## amorphous Ta2O5, one Ne atom, at one cell's lowest site, centred 2.82 Å from the nearest atom of the undisturbed glass, closest contact Ne to O 2.83 Å, at rest
r2SCAN+rVV10 results
remark: a learned potential made the glass
Bader charge on Ne: -0.02 e
maximum atomic displacement of the glass: 0.05 Å
energy cost of deforming the glass: 0.00 eV